## gas-phase reaction Hf(NHMe)(NMe2)3 → HfH(NMe2)3 + HN=CH2
ωB97M-V//PBE0-D3(BJ) results
remark: not checked against measurements
reaction enthalpy at 298 K: 195.0 kJ/mol
Gibbs energy of reaction at 298 K and 1 bar: 152 kJ/mol
Gibbs energy of reaction at 500 K and 1 bar: 121 kJ/mol
Gibbs energy of reaction at 700 K and 1 bar: 90 kJ/mol

## gas-phase reaction Mo(PhEt)2 → Mo(PhEt) + PhEt, PhEt: ethylbenzene
CCSD(T)//PBE0-D3(BJ) results
remark: not checked against measurements
reaction enthalpy at 298 K: 380.4 kJ/mol